When the gas-phase dissociation PH2I → PHI + H is calculated with ωB97M-V//ωB97X-D3(BJ) (remark: not checked against measurements), the ΔE_diss(0 K) is 3.28 eV.
When cleavage of the Zr(SiCl3)Cl2–Cl bond in gas-phase Zr(SiCl3)Cl3 is calculated with ωB97M-V//ωB97X-D3(BJ) (remark: not checked against measurements), the ΔE_diss(0 K) is 4.48 eV.
When the gas-phase dissociation AlMe2I → AlMe2 + I is calculated with B2GP-PLYP-D3(BJ)//ωB97X-D3(BJ) (remark: not checked against measurements), the ΔE_diss(0 K) is 3.76 eV.
We ran r2SCAN-D4//ωB97X-D3(BJ) on the gas-phase dissociation Ir(EtCp)(CO) → Ir(EtCp) + CO (remark: not checked against measurements; a ground state's spin is unsure) and found that its ΔE_diss(0 K) is 3.31 eV.
When cleavage of the C2F4–H bond in gas-phase CHF2CF2 (parent molecule: 1,1,2,2-tetrafluoroethyl radical) is calculated with B2GP-PLYP-D3(BJ)//ωB97X-D3(BJ) (remark: not checked against measurements), the ΔE_diss(0 K) is 2.13 eV.
When the gas-phase dissociation SbHF2 → SbHF + F is calculated with B2GP-PLYP-D3(BJ)//ωB97X-D3(BJ) (remark: not checked against measurements), the ΔE_diss(0 K) is 4.61 eV.
When the gas-phase dissociation ZnMe(vinyl) → ZnMe + C2H3 is calculated with B2GP-PLYP-D3(BJ)//ωB97X-D3(BJ) (remark: not checked against measurements), the ΔE_diss(0 K) is 3.46 eV.
When the gas-phase dissociation MoF5(NHMe) → MoF4(NHMe) + F is calculated with PBE0-D3(BJ)//ωB97X-D3(BJ) (remark: not checked against measurements), the ΔE_diss(0 K) is 3.18 eV.
When the gas-phase dissociation TiCl2(OtBu) → TiCl(OtBu) + Cl is calculated with B2GP-PLYP-D3(BJ)//ωB97X-D3(BJ) (remark: not checked against measurements), the ΔE_diss(0 K) is 4.77 eV.
When the gas-phase dissociation InEt2Cl → InEtCl + C2H5 is calculated with r2SCAN-D4//ωB97X-D3(BJ) (remark: not checked against measurements), the ΔE_diss(0 K) is 2.06 eV.
We ran PBE0-D3(BJ)//ωB97X-D3(BJ) on the gas-phase dissociation SiH3(OEt) → SiH3 + OEt (remark: not checked against measurements; a structure keeps a stray imaginary mode) and found that its ΔE_diss(0 K) is 4.39 eV.
When the gas-phase dissociation GaH2(OEt) → GaH2 + OEt is calculated with CCSD(T)//ωB97X-D3(BJ) (remark: not checked against measurements; a structure keeps a stray imaginary mode), the ΔE_diss(0 K) is 4.14 eV.
We ran ωB97M-V//ωB97X-D3(BJ) on the gas-phase dissociation ScMe2(OH) → ScMe(OH) + CH3 (remark: not checked against measurements) and found that its ΔE_diss(0 K) is 2.97 eV.
We ran B2GP-PLYP-D3(BJ)//ωB97X-D3(BJ) on the gas-phase dissociation Mg(OEt) → Mg + OEt (remark: not checked against measurements; a structure keeps a stray imaginary mode) and found that its ΔE_diss(0 K) is 2.54 eV.
We ran CCSD(T)//ωB97X-D3(BJ) on gas-phase B(SH)2 fragmentation yielding B(SH) and SH (remark: not checked against measurements) and found that its ΔE_diss(0 K) is 3.28 eV.
When the gas-phase dissociation Rh(thd)(CO) → Rh(CO) + thd (thd: 2,2,6,6-tetramethyl-3,5-heptanedionato) is calculated with ωB97M-V//ωB97X-D3(BJ) (remark: not checked against measurements), the ΔE_diss(0 K) is 3.42 eV.